DFT results

Compound, System, Functional, Remark, Isotropic ²⁹Si hyperfine coupling a [MHz], Axial ²⁹Si hyperfine coupling b (A∥ = a + 2b) [MHz]
c-Si, "point defect Pt_Si, charge +1, spin 1/2, about C3v symmetry, nucleus: Si with 4 Si at 2.35 to 2.37 Å, 7.79 Å from the atom with the most spin, mean of 3 alike", PBEsol on HSE06 geometries, the isotropic part lacks core polarization, -11.5, -1.99